DFT results

We ran r²SCAN+rVV10 with HSE06 band edges on cubic CaSe(100) on trigonal CaMg2N2(0001) and found that its VBM of CaSe relative to CaMg2N2 is -1.09 eV and its CBM of CaSe relative to CaMg2N2 is -1.55 eV.
We ran r²SCAN+rVV10 with HSE06 band edges on tetragonal HfO2(001) on rhombohedral MgTiO3(0001), fit 4 and found that its VBM of HfO2 relative to MgTiO3 is -0.388 eV and its CBM of HfO2 relative to MgTiO3 is 0.650 eV.
When Pnma Ru4Si3(001) on P-6m2 WC(10-11), fit 4 is calculated with r²SCAN+rVV10, the work of separation is 4.49 J/m², the minimum interfacial distance is 1.96 Å and the ΔΦ (Ru4Si3 relative to WC) is 0.359 eV.
When In(101) on a scheelite-type SrMoO4(112) substrate is calculated with r²SCAN+rVV10 (remark: this method failed a lab check: a work of adhesion's change between two substrates), the work of separation is 0.470 J/m², the effective work of adhesion min(W_sep, 2γ_metal) is 0.467 J/m² and the Young's contact angle is 95.5 °.
We ran r²SCAN+rVV10 on Pnma IrSi(010) on P63/mmc Ru(10-10), fit 2 and found that its work of separation is 4.63 J/m², its minimum interfacial distance is 2.28 Å and its ΔΦ (IrSi relative to Ru) is 0.0824 eV.
We ran r²SCAN+rVV10 with HSE06 band edges on Cd(0001) on an orthorhombic perovskite-type LaScO3(100) substrate and found that its Schottky barrier Φn is 2.25 eV.
We ran r²SCAN+rVV10 on a hexagonal LiPd(0001)/hexagonal CuS(0001) junction, fit 2 and found that its work of separation is 4.18 J/m², its minimum interfacial distance is 2.14 Å and its ΔΦ (LiPd relative to CuS) is -0.0241 eV.
When C2/m NbAs2(001) on R-3 ZnSnF6(01-12) is calculated with r²SCAN+rVV10, the minimum interfacial distance is 2.06 Å and the dipole potential step across the interface is -2.03 eV.
When a cubic Pt(110)/cubic BeS(110) junction is calculated with r²SCAN+rVV10 (remark: this method failed a lab check: work of separation), the work of separation is 1.72 J/m².
We ran r²SCAN+rVV10 with HSE06 band edges on SnSe(100) (Pnma) on tetragonal NbBO4(110) and found that its VBM of SnSe relative to NbBO4 is 3.78 eV and its CBM of SnSe relative to NbBO4 is 0.457 eV.
When cubic RbBr(100) on tetragonal Bi2MgO6(100) is calculated with r²SCAN+rVV10 with HSE06 band edges, the VBM of RbBr relative to Bi2MgO6 is 0.465 eV and the CBM of RbBr relative to Bi2MgO6 is 4.76 eV.
We ran r²SCAN+rVV10 with HSE06 band edges on TiS3 monolayer in contact with TaN(110) (remark: the sheet didn't stay whole; this method failed a lab check: a barrier's change between two contacts, against spectra) and found that its Schottky barrier Φn is 0.0217 eV and its Schottky barrier Φp is 1.09 eV.
We ran r²SCAN+rVV10 with HSE06 band edges on cubic PrN(100) on rhombohedral Al2O3(11-23) (remark: 4f levels left out) and found that its VBM of PrN relative to Al2O3 is 3.29 eV and its CBM of PrN relative to Al2O3 is -4.49 eV.
When a tetragonal ZrO2(100)/cubic ZnAl2S4(110) junction, fit 2 is calculated with r²SCAN+rVV10, the work of separation is 0.876 J/m², the minimum interfacial distance is 1.71 Å and the dipole potential step across the interface is -1.63 eV.
We ran r²SCAN+rVV10 on a rhombohedral Ba3As2O8(0001)/cubic Cu2O(111) junction and found that its work of separation is 0.967 J/m², its minimum interfacial distance is 1.92 Å and its dipole potential step across the interface is -2.59 eV.
When the amorphous Si0.8Al0.2O0.76N0.76/4H-SiC insulator-semiconductor interface is calculated with r²SCAN with hybrid band edges (remark: a learned potential made the glass; this method failed a lab check: barrier for electrons), the conduction-band offset ΔEc (Si0.8Al0.2O0.76N0.76 relative to 4H-SiC) is 1.94 eV.